| compound | case | theory | remark | polarization P from ionic displacements and formal charges [μC/cm2] |
|---|---|---|---|---|
| a (111) superlattice of perovskite SrTiO3 and CaHfO3 | 2 and 2 cation planes in turn, stress-free, space group R3, pseudocubic axes a ≤ b ≤ c | LDA | not checked against measurements; the cell is polar, so this may be a frozen ferroelectric's response; omits the quantum motion that keeps real SrTiO3 non-polar | 30.4 |
| rutile phase of TiO2 | (100) film at +0.5% biaxial strain, space group Pnnm, the ideal rutile cell's axes | LDA | not checked against measurements; undoped rutile TiO2 comes out much too soft | 0.0 |
| perovskite SrTiO3 with 1 Nb for Ti and 1 N for O in 8 formula units | lowest arrangement found, stress-free, space group P1, pseudocubic axes a ≤ b ≤ c | LDA | not checked against measurements; the cell is polar, so this may be a frozen ferroelectric's response; omits the quantum motion that keeps real SrTiO3 non-polar; includes local shifts around the defects | 11.8 |
| rutile TiO2 supercell (8 formula units) containing 1 interstitial H plus 1 Al substituting for Ti | most energetically favorable configuration examined, (101) film epitaxially constrained to the MoO2 lattice, symmetry P1, ideal rutile parent-cell axes | r2SCAN+rVV10 | not checked against measurements; for one orientation of the dopants; the cell is polar, so this may be a frozen ferroelectric's response; undoped rutile TiO2 comes out much too soft; includes local shifts around the defects | 22.6 |
| (Mg, Nb) co-doped SrTiO3 perovskite (1 Mg and 2 Nb on Ti sites per 8 f.u.) | most stable configuration found, fully relaxed, P1 symmetry, pseudocubic a ≤ b ≤ c | PBEsol | not checked against measurements; the cell is polar, so this may be a frozen ferroelectric's response; its symmetry isn't settled; omits the quantum motion that keeps real SrTiO3 non-polar; includes local shifts around the defects | 7.5 |
| Hf-substituted rutile TiO2 (1 Hf_Ti per 8-f.u. cell) | (101) film coherently strained to SnO2, space group P1, axes of the ideal rutile cell | LDA | not checked against measurements; for one orientation of the dopants; the cell is polar, so this may be a frozen ferroelectric's response; undoped rutile TiO2 comes out much too soft; includes local shifts around the defects | 6.0 |
| (Al + Ta)-doped rutile TiO2 (8-f.u. cell, Ti sites substituted with 1 Al and 1 Ta) | most energetically favorable configuration examined, (101) film epitaxially constrained to the MoO2 lattice, symmetry P1, ideal rutile parent-cell axes | r2SCAN+rVV10 | not checked against measurements; for one orientation of the dopants; the cell is polar, so this may be a frozen ferroelectric's response; undoped rutile TiO2 comes out much too soft; includes local shifts around the defects | 4.9 |
| defective rutile TiO2 with 4 Ti substituted by Ta and 1 additional Ti atom removed in a cell of 16 formula units | stress-free C2 cell, most stable atomic arrangement found, axes from the ideal rutile unit cell (a ≤ b) | PBEsol | not checked against measurements; the rutile cell can't hold a distortion that may lower it; functionals disagree on whether it's polar; the cell is polar, so this may be a frozen ferroelectric's response; undoped rutile TiO2 comes out much too soft; includes local shifts around the defects | 4.9 |